Simulation summary

crystal	space group	method	formation energy per atom [eV/atom]
Y3Ag3TeS8	R-3m	r²SCAN	-1.21
SrIr12B6	R-3m	r²SCAN	-0.27
monoclinic C8H4N8Tl2	C2/c	r²SCAN+rVV10	0.13
orthorhombic RbMgCrF6	Imma	r²SCAN+U	-3.37
K2TmYO4	P2/m	r²SCAN	-3.06
monoclinic Y2RhSn	P21/m	r²SCAN	-0.86
Ge2S3Br2	P-1	r²SCAN+rVV10	-0.50
RbKMnSe2S	C2/m	r²SCAN+rVV10	-1.05